DFT results

| Formula | Symmetry | System | Method | Result |
|---|---|---|---|---|
| Zn2PN3 | Cmc21 | - | r²SCAN | volume 10.4 Å³ per atom |
| ZnSnGePAs | P1, no. 1 | - | PET-MAD-S 1.6 (machine-learned potential) | volume 21.9 Å³ per atom |
| ZrTiSe$_2$S$_2$ | Pm, no. 6 | 1 + 1 superlattice | HSE06+D3(BJ) | calculated band gap 0.65 eV |
| BaSr$_3$In$_4$As$_4$ | I4mm, no. 107 | - | PET-MAD-S 1.6 (machine-learned potential) | formation energy -0.88 eV per atom |
| Cu2Ni2InSb | P-4m2 | 2 + 2 superlattice | r²SCAN | formation energy 0.07 eV per atom |
| ZrPdPtSiGe | C222, no. 21 | 1 + 1 superlattice | LDA | reflectance at 589 nm 51.12 %; refractive index at 589 nm 2.914; extinction coefficient at 589 nm 2.920; refractive index at 193 nm 1.665; extinction coefficient at 193 nm 2.060 |
| Pb$_2$H$_2$O$_2$ClBr | P3m1, no. 156 | - | r²SCAN | volume 19.5 Å³ per atom |
| CdHgC$_2$N$_4$ | R$\bar{3}$m, no. 166 | 1 + 1 superlattice | r2SCAN+D3(BJ) | electron effective mass 0.64 electron masses |